First-principles data

Ta2Cr2AlC3 (P63/mmc), +1% biaxial strain in the (0001) plane / GGA-PBEsol / strain normal to the (0001) plane -0.616 %
Fe7Cr6 (R-3m), +2% biaxial strain in the (0001) plane / GGA-PBEsol (remark: doubtful) / strain normal to the (0001) plane -1.137 %
Fr2ZnCdAs2 (P-6m2), +0.5% biaxial strain in the (0001) plane / r²SCAN / strain normal to the (0001) plane -0.106 %
Al6Te2Se3S (No. 156), -1% (0001) biaxial strain / HSE06+D3 / strain normal to the (0001) plane 0.493 %
Nb2SiC (No. 194), +2% (0001) biaxial strain / r²SCAN / strain normal to the (0001) plane -1.960 %
Zr5CdPb3 (No. 193), -1% (0001) biaxial strain / r²SCAN / strain normal to the (0001) plane 0.575 %
CdCN2 (R-3m), -0.8% biaxial strain in the (0001) plane / HSE / strain normal to the (0001) plane 0.476 %
NbAu2 (P6/mmm), +2% biaxial strain in the (0001) plane / r²SCAN / strain normal to the (0001) plane -0.861 %
AuAgPd2In2 (P3m1), +3% biaxial strain in the (0001) plane / r²SCAN / strain normal to the (0001) plane -2.093 %
U2Co3Si (No. 194), +1.2% (0001) biaxial strain / GGA-PBEsol / strain normal to the (0001) plane -0.885 %
W3Se2Te4 (P-6m2), +1% biaxial strain in the (0001) plane / r²SCAN+rVV10 / strain normal to the (0001) plane -0.407 %
In2B4PSb5 (No. 156), +1.5% (0001) biaxial strain / r²SCAN+rVV10 / strain normal to the (0001) plane -0.691 %
LaCoO3 (R-3c), -0.5% biaxial strain in the (0001) plane / r²SCAN / strain normal to the (0001) plane 0.400 %
Li5HF4 (R-3m), +1.5% biaxial strain in the (0001) plane / HSE / strain normal to the (0001) plane -0.462 %
In4Al3NAs6 (No. 160), +1.5% (0001) biaxial strain / r²SCAN / strain normal to the (0001) plane -0.791 %
CsRb2Ag3As2 (No. 166), -1.5% (0001) biaxial strain / HSE / strain normal to the (0001) plane 1.244 %
NiB4 (R-3m), -1.6% biaxial strain in the (0001) plane / r²SCAN / strain normal to the (0001) plane 1.052 %
TiNb3CN3 (No. 156), +1.6% (0001) biaxial strain / r²SCAN / strain normal to the (0001) plane -1.885 %
InGa6As3Sb4 (No. 160), -3% (0001) biaxial strain / r²SCAN / strain normal to the (0001) plane 1.456 %
HfZrTiSe6 (No. 149), +0.5% (0001) biaxial strain / HSE06+D3 / strain normal to the (0001) plane -0.230 %
Sn2SiGe2 (No. 160), -2.4% (0001) biaxial strain / r²SCAN / strain normal to the (0001) plane 1.260 %
SnBiSe3 (No. 148), -0.8% (0001) biaxial strain / HSE06+D3 / strain normal to the (0001) plane 0.789 %
Mg2ScNi9 (No. 166), -1% (0001) biaxial strain / r²SCAN / strain normal to the (0001) plane 0.649 %
ZnAs2Te (No. 160), +0.5% (0001) biaxial strain / HSE06+D3 / strain normal to the (0001) plane -0.309 %
SrCuTeO6 (P-31c), +1.6% biaxial strain in the (0001) plane / r²SCAN / strain normal to the (0001) plane -1.527 %
Ir2Co5 (R-3m), +1.5% biaxial strain in the (0001) plane / GGA-PBEsol / strain normal to the (0001) plane -0.845 %
Hf2V3Rh (No. 166), +1% (0001) biaxial strain / r²SCAN / strain normal to the (0001) plane -0.993 %
Pd2Pb (No. 194), +2% (0001) biaxial strain / r²SCAN / strain normal to the (0001) plane -1.384 %
PtNi7 (No. 187), +2.4% (0001) biaxial strain / r²SCAN / strain normal to the (0001) plane -2.159 %
NbNi2 (No. 194), -1% (0001) biaxial strain / r²SCAN / strain normal to the (0001) plane 0.754 %
CdZn5Se4Te2 (No. 157), -0.8% (0001) biaxial strain / HSE / strain normal to the (0001) plane 0.497 %
PtNiF2 (No. 166), +1.2% (0001) biaxial strain / r²SCAN+rVV10 / strain normal to the (0001) plane -0.753 %